Simulation summary

Compound  Symmetry  Case  Method  Mean electron effective mass [m_e]
ordered HfS0.5Se1.5  Pm, #6  freestanding sheet, 3-layer-thick film  r2SCAN+rVV10  0.39